Calculated properties

Calculations on an oxygen vacancy defect paired with a silicon vacancy defect in Si2N2O (space group Cmc21) (charge 0, spin 1, about C1 symmetry, nucleus: N with 2 Si at 1.69 Å, with the most spin) with HSE06 (remark: the ground state is unsure) yield a spin-up minus spin-down p occupation in the atom's PAW sphere of 0.504 electrons.
With LAK on r2SCAN geometries, we obtain for an O atom (bonded to 3 In and 1 Zn; 2.83 Å from the defect) at an O vacancy holding one H (charge +1; as H on metal; the missing O was bonded to 3 In; nearest metals In at 2.0 Å, In at 2.3 Å, In at 2.5 Å, Zn at 3.6 Å and In at 3.7 Å) in amorphous In-Ga-Zn-O (In:Ga:Zn = 3:1:2) (remark: such values missed their lab check; a learned potential made the glass) a ¹⁷O QCC (C_Q) of -2.36 MHz.
With rev-vdW-DF2, we obtain for the surface step SiI2OC(CH3)(CHC(CH3)(O))* → SiIOC(CH3)(CHC(CH3)(O))* + I* on the Co/Si-terminated CoSi(100) surface (remark: this method missed its lab check; an adsorbate has partly split; only an estimate, as no saddle converged) an intrinsic activation energy of the surface step, from the adsorbed reactant of 0.10 eV.
With r2SCAN, we obtain for a Ga atom (bonded to 5 O at 1.82 to 2.23 Å) in amorphous Ga2O3 (defect-free, quenched sample 3) (remark: such values missed their lab check; a learned potential made the glass) a ⁷¹Ga C_Q of -20.3 MHz and a ηQ of 0.49.
Calculations on a free-standing (011) film of 8 cation layers cut from polar orthorhombic (Pca21) HfO2 (polar axis c, with 1 × (O replaced by N on the positive face and H⁺ added on the negative face) per 37 Å² cell) with r2SCAN+rVV10 (remark: not checked against measurements) yield a surface stress along the 5.22 Å cell edge (tensile positive) of -0.37 N/m, a surface stress f⊥ (perpendicular to the 5.22 Å cell edge, positive for tension) of 4.52 N/m and an absolute value of the shear surface stress τxy with x parallel to the 5.22 Å lattice vector of 0.13 N/m.
Calculations on the reaction Si-C + HF → Si-F + H-C of one molecule with one Si-C bond in hydrogenated amorphous SiCN with 39 atomic percent hydrogen (simulated as Si36N22C28H54) (one reaction site picked for a low-lying product, bond length 1.89 Å, first shell of the attacked Si: 1 H, 1 N and 2 C, of the leaving C: 1 H and 3 Si at 90°, 110° and 146° to the bond) with r2SCAN on r2SCAN+rVV10 geometries (remark: not checked against measurements; the glass is a bond-switching model) yield an insertion energy of the intact molecule from the gas phase to a site beside the bond in the empty glass of -0.26 eV.
Calculations on the aqueous equilibrium [Ce(H2PO4)(H2O)7]²⁺ + H2O ⇌ [Ce(HPO4)(H2O)8]⁺ + H⁺ (ligand, in any protonation state: phosphate) with r2SCAN-D4/SMD//B3LYP-D4 with no outer waters and a literature proton hydration energy (remark: the same calculation in ωB97M-V/SMD missed its lab check; the method's mean absolute error on like measurements is 4.0 log units; Ce's f orbital was held fixed, which can move it by several kJ/mol) yield a pK_a at 25 °C of 1.9.
Calculations on gas-phase BH(OH)2 fragmentation yielding BH(OH) and OH with B2GP-PLYP-D3(BJ)//ωB97X-D3(BJ) (remark: not checked against measurements) yield a bond dissociation energy D_0 of 6.31 eV.
Calculations on the gas-phase reaction GeCl4(OMe2) → GeCl4 + Me2O with ωB97M-V//PBE0-D3(BJ) (remark: not checked against measurements; a ligand is only loosely held) yield a bond-breaking enthalpy at 298 K of 15.1 kJ mol⁻¹, a reaction Gibbs free energy at 298 K and 1 bar of -22 kJ mol⁻¹, a reaction Gibbs free energy at 500 K and 1 bar of -52 kJ mol⁻¹ and a reaction Gibbs free energy at 700 K and 1 bar of -81 kJ mol⁻¹.
Calculations on polar orthorhombic (Pca21) HfO2 with Si on 6.25% of the cation sites, with the dopants filling adjacent cation planes in turn, normal to the polar phase's b axis (stress-free, Hf30Si2O64 cell, uniform polarization reversal with the polar and spacer layers swapping roles) with LDA (remark: the same calculation in r2SCAN+rVV10 missed its lab check; real films switch at far lower fields) yield a forward-switching intrinsic Ec, from the steepest gradient of the energy–polarization path of 5.8 MV/cm and an ideal coercive field from the steepest point of the switching energy profile, backward of 9.0 MV/cm.
With r2SCAN+rVV10, we obtain for an F atom (in F3W; bonded to W) of the adsorbed product of the step WF4* → WF3* + F* (earlier: WF6 dissociates at its bond to F, then the fragment gives F to the face) on pristine ruthenium (0001) substrate (θ = 0.99 nm⁻²) (remark: the product may have lower forms) a d(F–W) of 1.88 Å and a Δz above the uppermost heavy atom of the adsorbate-free surface of 3.8 Å.
Calculations on a surface Si atom (bonded to 3 Co and Si, and to C of the adsorbate; level with the adsorbate-free surface's top heavy atom) beside intact adsorbed MgCp2 on bare CoSi2(111), ending in a Si-Co-Si trilayer (coverage 0.91 per nm²) with PBEsol ΔSCF on r2SCAN+rVV10 geometries (remark: its lab check passed, but had no case like this; partly dissociated, with a bond stretched by over 18%) yield a Si 2p3/2 core-electron binding energy (CEBE) from EF on a scale anchored to one measured line of 99.49 eV and a Si 2p3/2 CLS relative to the substrate component of -0.09 eV.
With PBEsol on r2SCAN+rVV10 geometries, we obtain for rock-salt MgO with 2 Be for Mg in 16 formula units (one quasi-random cell, (111) film clamped to the lattice of TiN, space group P1, pseudocubic axes a ≤ b ≤ c) (remark: this method missed its lab check) an optical relative permittivity parallel to a of 3.19, an electronic dielectric constant ε∞ along b of 3.19 and a high-frequency dielectric constant along c of 3.21.
Calculations on an O atom (bonded to 2 In and 1 Zn; 3.26 Å from the defect) at an O vacancy (charge 0; the missing O was bonded to 1 In, 1 Ga and 2 Zn; nearest metals Ga at 1.6 Å, Zn at 1.9 Å, Zn at 2.5 Å, In at 2.5 Å and Ga at 3.5 Å) in a-InGaZnO4 cooled at a rate of 3 × 10¹² K/s with LAK on r2SCAN geometries (remark: such values missed their lab check; a learned potential made the glass) yield a ¹⁷O QCC (C_Q) of 5.22 MHz.
Calculations on the reaction [CHO2]* + Mo(CO)6 → [CHO2]Mo(CO)5* + CO at a full inhibitor layer of HCOOH (bound by HCOOH + NH2* → CHO2* + NH3; 4.3 per nm²), less one molecule per cell, on NH2/NH-terminated amorphous Si3N4 (4.3 NH2/nm², 4.3 NH/nm²) (slab cell with a surface area of 1.16 nm²) with r2SCAN+rVV10 (remark: one patch of a glass that a learned potential made; the slab has a lower form) yield a Bader charge of the reacting O atom at the transition state of -1.22 e, a Bader charge of the reacting Mo atom at the transition state of 1.47 e and a Bader charge of the reacting C atom at the transition state of 1.17 e.
Calculations on Pt at the Cu(111)/bcc Ta(110) coincidence interface (areal solute density 1/0.78 nm⁻², commensurate 14:10 surface cells, θ = 10.2°, ε(Ta) = 3.1%, -2.7%) with PBEsol (remark: the same calculation in r2SCAN missed its lab check; an idealized interface, with no sites tried inside the Ta; the conductor would break within itself first) yield a Rice-Wang change in cleavage work per impurity atom (negative when embrittling), impurity left on the Ta side of the cleaved interface of -0.06 eV.